Calculated properties

* K2Zr(OH)6 (R-3): DFT-r2SCAN energy separation ΔE to the next valence band 0.01 eV